Calculated properties

Task: estimate the r2SCAN meta-GGA result for YIrGe in Pnma, no. 62.
Answer: heat of formation -1.0 eV atom⁻¹